Calculated properties

Ba$_2$ZrTiO$_6$ in Fm-3m, Ti$_{\mathrm{i}}^{0}$ defect, relative to the pure elements, supercell of 40 atoms by r2SCAN+D3(BJ)-ATM => defect formation energy 4.9 eV